DFT results

## TiAl intermetallic (space group P4/mmm, tetragonal), 3:3 superlattice
DFT-PBEsol results
D_calc: 3.805 g/cm^3
average nearest-neighbor distance: 2.799 Å
a-axis lattice constant: 2.799 Å
lattice parameter c: 12.51 Å
mean bond length at the Al site for 12-fold coordination: 2.859 Å
mean bond length at the Ti site for 12-fold coordination: 2.839 Å
experiment: TiAl (γ, L1_0, P4/mmm): density = 3.837 g/cm³

## Pd2SnGe (space group Pmn21)
DFT (LDA) results
electronic density of states near the Fermi level (within about 0.4 eV): 0.260 states/eV per atom

## LaCuSn (space group P63/mmc)
DFT-PBE results
computed E_g: 0.00 eV

## IrPtNi2GeSi3 (space group Pm, monoclinic), 2:2 superlattice
PET-OMat-S (machine-learned potential) results
V/N: 13.9 Å³/atom

## CrPCl, free-standing 2D crystal, 2L, parallel, top-layer P over bottom-layer Cl
rev-vdW-DF2 results
remark: doubtful
WF: 6.37 eV

## PtSe2, sheet, two layers, parallel, Se over Pt
PBE+D3(BJ) results
bilayer E_bind per unit area: 0.441 J/m²

## ZrTiSiGe (space group Pm, monoclinic)
DFT (LDA) results
V/N: 16.2 Å³/atom

## Zn2PI, sheet, two layers, parallel, I over I
PBE+D3 results
remark: doubtful
ionization potential (IP): 4.41 eV

## HfZr2MoC2N2 (space group Cm, monoclinic), 1:1 superlattice
optB88-vdW results
V/N: 12.5 Å³/atom

## indium telluride In2Te3, free-standing 2D crystal
DFT (LDA) results
WF: 5.50 eV

## ZrSSe, sheet
optB88-vdW results
remark: doubtful
E_vac − E_CBM: 5.41 eV

## GeSe, free-standing 2D crystal, bilayer, 180° twist, Ge on top of Ge
DFT-r2SCAN results
remark: doubtful
E_vac − E_CBM: 4.50 eV

## B2 KCl
GW (G0W0 from PBE) results
computed E_g: 7.50 eV
experiment: KCl (phase not stated): band gap = 8.5 eV (approximate, exciton absorption not clearly separated, optical absorption)

## InTe, sheet, two layers, parallel, Te over In
PBE+D3(BJ) results
bilayer E_bind per unit area: 0.305 J/m²

## RuIrCo intermetallic (space group P3m1, trigonal)
PW91 results
electronic density of states near the Fermi level (within about 0.4 eV): 1.208 states/eV per atom
degree of spin polarisation around E_F: -7.61 %
max. atomic spin moment m_s: 1.218 μB

## Cs2Na2TeS (space group P4mm, tetragonal), 1:1 superlattice
rSCAN results
directional harmonic mean hole mass ⟨1/m_h*⟩⁻¹: 1.149 m_0